{"formula": "gaseous Hf(OSi(NH2)3)CpCl2", "xc": "ωB97X-D3(BJ)", "electric dipole magnitude [D]": 3.16}
{"formula": "hydroxylated monoclinic HfO2(-111), with 2.3 terminal OH and 2.3 bridging OH per nm²", "case": "surface O atom (bonded to 3 Hf, and to Ni of the adsorbate; 1.2 Å below the adsorbate-free surface's top heavy atom) beside the adsorbed product of the step Ni(CO)4 → Ni(CO)3* + CO, coverage 0.76 per nm²", "xc": "r²SCAN+rVV10", "remark": "the product may have lower forms", "shortest O-Hf bond distance [angstrom]": 2.10, "longest O-Hf bond distance [angstrom]": 2.29, "O(surface)-Ni(adsorbate) bond distance [angstrom]": 2.02}
{"formula": "bare Re(0001) facet", "case": "reaction TiCl4 → TiCl3* + Cl* (dissociative adsorption), lateral cell area of 1.05 nm²", "xc": "r²SCAN+rVV10", "remark": "other bonds change too", "ZPE(product) − ZPE(separated reactants) [eV]": 0.01}
{"formula": "AlRu", "sg": "Pm-3m", "case": "vacancy-mediated yttrium diffusion, Al-site species + V_Al pair, chemical-potential range cut off by elemental precipitation or spontaneous vacancies, stability against other compounds not imposed", "xc": "DFT-r2SCAN", "remark": "this method missed its lab check; a structure wasn't relaxed in its final electronic state; an upper bound; the vacancy wasn't relaxed in its final electronic state; diffusion in real samples may be far faster", "Ea for diffusion, equilibrium cv, Ru-rich [eV]": 5.45, "Ea for diffusion, equilibrium cv, Al-rich [eV]": 6.88}
{"formula": "amorphous GaZnO_x (Ga/Zn = 1/2)", "case": "Ga atom (neighbours O at 1.87, 1.89 and 1.90 Å; nearest metal Zn at 2.77 Å; 1.71 Å from the defect) with the most spin in its sphere at an O vacancy holding one H (charge 0; as H on metal; the missing O was bonded to 2 Ga and 1 Zn; nearest metals Ga at 1.7 Å, Ga at 2.0 Å, Zn at 2.1 Å, Zn at 2.5 Å and Zn at 3.4 Å)", "xc": "HSE06 on r²SCAN geometries", "remark": "a learned potential made the glass; this form is never the stable one in HSE06", "spin-up minus spin-down s-electron count in the atomic PAW sphere [electrons]": 0.115, "p component of the local spin magnetization in the PAW sphere [electrons]": 0.103, "d-projected spin population within the atomic PAW sphere [electrons]": 0.008}
{"formula": "C", "sg": "Fd-3m", "case": "scandium at a substitutional site, charge 0, spin 1/2, about Cs symmetry, nucleus: C with 4 C at 1.52 to 1.55 Å, 2.25 Å from the atom with the most spin, mean of 2 alike", "xc": "PBEsol on HSE06 geometries", "¹³C Fermi contact term a [MHz]": 18.4, "axial component b of the carbon-13 hyperfine tensor (A∥ = a + 2b) [MHz]": 2.61, "Voronoi spin population of the atom [electrons]": 0.021}
{"formula": "Re diffusion along the Σ5 (210)[001] symmetric tilt grain boundary in fcc Rh", "xc": "DFT-PBEsol", "remark": "the same calculation in r2SCAN missed its lab check; not relaxed in its magnetic state", "activation energy in the easiest direction minus the bulk value [eV]": -2.44, "Qgb,min − Q_bulk + E_seg [eV]": -2.52}
{"formula": "amorphous Ga-Zn oxide (Ga:Zn = 2:1)", "case": "O atom (bonded to 2 Ga and 1 Zn; 2.92 Å from the defect) at interstitial H (charge -1; as H on metal; nearest metals Ga at 1.6 Å, Zn at 1.9 Å, Ga at 3.0 Å, Ga at 3.3 Å and Ga at 3.6 Å)", "xc": "LAK on r²SCAN geometries", "remark": "such values missed their lab check; a learned potential made the glass; usually not the lowest form at this charge; includes a lasting rearrangement of the glass", "NQCC C_Q for ¹⁷O [MHz]": 4.91}
{"formula": "gas-phase dissociative ionization e⁻ + SbMe2(OiPr) → SbMe2⁺ + OiPr + 2 e⁻", "xc": "B2GP-PLYP-D3(BJ)//ωB97X-D3(BJ)", "remark": "not checked against measurements", "thermodynamic energy threshold E_thr at 0 K [eV]": 10.56}
{"formula": "clean rutile TiO2(110) surface", "case": "Cl atom (in ClMoO2; bonded to Mo) of reacted MoO2Cl2 (split into ClMoO2 (on O and Ti) and Cl (on Ti)), adsorbate coverage of 0.87 per nm²", "xc": "r²SCAN ΔSCF on r²SCAN+rVV10 geometries", "remark": "its lab check passed, but had no case like this; other products may be lower", "Cl 2p3/2 core ionization energy (relative to the vacuum level of the surface with no adsorbate, calibrated using one experimental peak) [eV]": 205.43}
{"formula": "the reaction MoO2I2* → MoOI2* + O* on Mo(321) precovered with 5.4 Al per nm²", "case": "1.11 nm² cell", "xc": "RPBE//rev-vdW-DF2", "energy of the activated complex relative to the reactant in the gas phase [eV]": -3.28, "ETS(covered) − ETS(clean), both relative to the gas phase [eV]": 1.44}
{"formula": "polar orthorhombic (Pca21) Hf0.5Zr0.5O2 with Ba on 3.12% of the cation sites and Ta on 6.25% of the cation sites", "case": "stress-free, one quasi-random Zr15Hf14Ta2BaO64 cell", "xc": "r²SCAN+rVV10", "mean BEC of Ta [e]": 6.25, "mean BEC of Hf [e]": 5.27, "mean BEC of Zr [e]": 5.33, "mean BEC of Ba [e]": 2.92, "mean BEC of O [e]": -2.64}
{"formula": "monoclinic O2Zr", "sg": "P2_1/c", "case": "yttrium-fluorine pair (Y_Zr–F_O), minimum-energy configuration at every charge state", "xc": "HSEsol", "remark": "the supercell may bias an open shell's anisotropy; unreliable, as a carrier is only weakly bound; not checked against measurements", "biaxial strain coefficient of the formation energy ((001) plane, tensile strain positive) in charge state -1, Fermi energy at the valence-band maximum [meV/%]": -137, "dE^f/dε under [100] uniaxial tension, charge state -1, EF = EV [meV/%]": -105}
{"formula": "HfZrO4", "sg": "Pc", "case": "Sc on Hf's site next to Ta on Hf's site, polar orthorhombic phase, Hf and Zr in alternate (001) planes, charge +1, spin 1/2, about C1 symmetry, nucleus: O with 1 Sc at 2.16 Å, 1 Hf at 2.25 Å and 1 Zr at 2.27 Å, with the most spin", "xc": "DFT-HSE06", "integrated p spin density inside the atomic PAW sphere [electrons]": 0.654}
{"formula": "single Pt atom adsorbed on the Au(111) surface at a biaxial tensile strain of 1.5%", "xc": "RPBE", "remark": "not checked against measurements", "lowest hopping diffusion barrier [eV]": 0.169}
{"formula": "O vacancy near the interface of SiO2 on Si0.5Ge0.5(001) strained to Si", "case": "0.9 Å into the Si0.5Ge0.5 from interface 1, total charge 0, reaction: among the atoms of Si-Si + NH3, a step that breaks N-H and forms Si-H", "xc": "r²SCAN+rVV10", "remark": "one path at one site in one model; a more direct path may be much lower; not checked against measurements", "ETS relative to neutral site + NH3(g) [eV]": -0.15}